r2SCAN+rVV10//rev-vdW-DF2 predicts that the reaction Zn(C2H5)2* → Zn(C2H5)* + C2H5* on Ir(111) (remark: the same calculation in rev-vdW-DF2 missed its lab check; it probably has a faster way to split; further bonds break past the saddle) has a forward barrier Ea,fwd, referenced to the adsorbed reactant of 0.11 eV and a transition-state energy relative to the gas-phase reactant of -2.41 eV.

optB88-vdW//rev-vdW-DF2 predicts that the H-transfer step from adsorbed CH₂OH to the Ru(10-11) surface, CH₂OH* → HCHO* + H* (remark: the same calculation in rev-vdW-DF2 missed its lab check) has a forward barrier Ea,fwd, referenced to the adsorbed reactant of 0.65 eV.